When the (110) facet of TiVAl<sub>2</sub> (No. 123) (5.8 Å film) is calculated with r²SCAN (remark: doubtful), the workfunction is 4.2 eV. We ran r²SCAN on a Ba substitutional on Ca in CA2 (CaAl<sub>4</sub>O<sub>7</sub>) (No. 15) (1 in 4) and found that its calculated largest eigenvalue gap in the neighborhood of the Fermi level is 4.577 eV and its calculated energy gap between occupied and unoccupied states is 4.577 eV. When the (0001) facet of Mg<sub>3</sub>Zr<sub>4</sub> (No. 176) (12.4 Å film) is calculated with HSE, the DOS within ~0.2 eV of E<sub>F</sub> is 0.750 states/eV per atom. When the (100) facet of Cs<sub>2</sub>TlSb (No. 44) (6.9 Å film) is calculated with r²SCAN, the workfunction is 2.3 eV. We ran r2SCAN+D4 on a neutral Te antisite on the Cd site (site 3 of 4) in Cd<sub>2</sub>Zn<sub>2</sub>Se<sub>3</sub>Te (No. 6) (32-atom cell, from the pure elements) (remark: doubtful: it includes the strain energy of another functional's geometry) and found that its defect formation energy is 3.2 eV. We ran r²SCAN on the (11-20) facet of Cd<sub>3</sub>Zn<sub>2</sub>S<sub>2</sub>Te<sub>3</sub> (No. 160) (6.4 Å film) and found that its VBM depth below vacuum is 5.7 eV. When a 2D sheet of Ta<sub>2</sub>W<sub>2</sub>MoS<sub>10</sub> (No. 8) (2 layers) is calculated with r2SCAN+D3(BJ), the avg. NN distance r<sub>NN</sub> is 2.419 Å, the thickness between the outermost atoms is 9.279 Å and the average spacing between adjacent layers is 6.111 Å. We ran WC on Al<sub>4</sub>P<sub>2</sub>BiAs (No. 82) and found that its directionally averaged hole effective mass (harmonic mean) is 0.231 m_e and its ΔE<sub>mix</sub> vs. I-42d Al<sub>2</sub>PBi and I-42d Al<sub>2</sub>PAs is 23.00 meV per atom. When a neutral Al antisite on the Sc site (site 3 of 3) in Sc<sub>3</sub>In<sub>3</sub>AlN<sub>7</sub> (No. 160) (42-atom cell) is calculated with GW (G0W0@PBEsol), the calculated largest eigenvalue gap in the neighborhood of the Fermi level is 2.128 eV and the calculated energy gap between occupied and unoccupied states is 2.128 eV. When the (100) facet of LaCoNiP<sub>2</sub> (No. 119) (7.6 Å film) is calculated with HSE (remark: doubtful), the workfunction is 4.0 eV. When a Ru substitutional on Sc (site 2 of 3) in B-type scandia (No. 12) (1 in 12) is calculated with r²SCAN, the substitution energy E<sub>sub</sub> is 8.4 eV. When an Ag substitutional on Zn in LaZnSi (No. 187) (1 in 8) is calculated with LDA, the DOS within ~0.4 eV of E<sub>F</sub> is 0.669 states/eV per atom. We ran optB88-vdW on Sc<sub>9</sub>Bi<sub>3</sub>C<sub>2</sub>N (No. 164) and found that its DOS within ~0.4 eV of E<sub>F</sub> is 0.770 states/eV per atom. When a neutral oxygen interstitial in double perovskite Cs2NaSbCl6 (30-atom cell, chemical potentials of the pure elements) is calculated with HSE, the defect formation energy is 1.0 eV. When a neutral In antisite on the Zr site (13-fold site) in MgZr<sub>3</sub>Pt<sub>2</sub>PdIn<sub>2</sub> (No. 8) (27-atom cell, from the pure elements) is calculated with PET-OMat-S (machine-learned potential), the defect formation energy is 1.2 eV. We ran HSE on Hf<sub>2</sub>NiSi<sub>3</sub> (No. 69) and found that its DOS within ~0.4 eV of E<sub>F</sub> is 0.182 states/eV per atom.